Computed values

| Compound | Space group | Functional | Result |
|---|---|---|---|
| ScNi | No. 221 | DFT-r2SCAN | rms Fermi velocity 6.26 10⁵ m/s; ħω_p,a 6.58 eV; b-axis plasma frequency 6.58 eV; ω_p,c 6.58 eV |
| Mo2FeAl3 | R-3m | DFT-r2SCAN | rms Fermi velocity 3.60 10⁵ m/s; ħω_p,a 3.87 eV; b-axis plasma frequency 3.87 eV; ω_p,c 3.27 eV |
| MnAl | No. 141 | DFT-r2SCAN | rms Fermi velocity 5.61 10⁵ m/s; ħω_p,a 5.09 eV; b-axis plasma frequency 5.09 eV; ω_p,c 3.52 eV |
| WRu2Ir | No. 40 | DFT-r2SCAN | rms Fermi velocity 4.24 10⁵ m/s; ħω_p,a 4.81 eV; b-axis plasma frequency 4.49 eV; ω_p,c 4.71 eV |
| Co3BeAl2 | P4/mmm | DFT-r2SCAN | rms Fermi velocity 5.60 10⁵ m/s; ħω_p,a 4.84 eV; b-axis plasma frequency 4.84 eV; ω_p,c 3.78 eV |
| WCoSi | No. 62 | DFT-r2SCAN | rms Fermi velocity 2.12 10⁵ m/s; ħω_p,a 1.94 eV; b-axis plasma frequency 2.19 eV; ω_p,c 2.10 eV |
| ZrTa8Ni18 | No. 139 | DFT-r2SCAN | rms Fermi velocity 4.28 10⁵ m/s; ħω_p,a 3.87 eV; b-axis plasma frequency 3.87 eV; ω_p,c 3.53 eV |
| HfNbAl2 | No. 139 | DFT-r2SCAN | rms Fermi velocity 6.24 10⁵ m/s; ħω_p,a 4.97 eV; b-axis plasma frequency 4.97 eV; ω_p,c 4.94 eV |
| C14 W2Co3Si | - | DFT-r2SCAN | rms Fermi velocity 2.13 10⁵ m/s; ħω_p,a 2.66 eV; b-axis plasma frequency 2.66 eV; ω_p,c 3.32 eV |
| LuNi | No. 63 | DFT-r2SCAN | rms Fermi velocity 5.00 10⁵ m/s; ħω_p,a 4.74 eV; b-axis plasma frequency 3.59 eV; ω_p,c 5.53 eV |
| Ta2ReFeAl2 | No. 63 | DFT-r2SCAN | rms Fermi velocity 3.12 10⁵ m/s; ħω_p,a 2.56 eV; b-axis plasma frequency 2.80 eV; ω_p,c 3.74 eV |
| MoRe7Al4 | Cm | DFT-r2SCAN | rms Fermi velocity 4.95 10⁵ m/s; ħω_p,a 4.52 eV; b-axis plasma frequency 4.43 eV; ω_p,c 4.10 eV |
| HfNi6Si4 | No. 187 | DFT-r2SCAN | rms Fermi velocity 2.44 10⁵ m/s; ħω_p,a 2.92 eV; b-axis plasma frequency 2.92 eV; ω_p,c 3.57 eV |
| LaIr5 | No. 74 | DFT-r2SCAN | rms Fermi velocity 2.43 10⁵ m/s; ħω_p,a 2.65 eV; b-axis plasma frequency 2.63 eV; ω_p,c 2.77 eV |
| ScHfCuAl3 | No. 160 | DFT-r2SCAN | rms Fermi velocity 4.16 10⁵ m/s; ħω_p,a 4.11 eV; b-axis plasma frequency 4.11 eV; ω_p,c 4.24 eV |
| BaCo2Si2 | P21/c | DFT-r2SCAN | rms Fermi velocity 2.54 10⁵ m/s |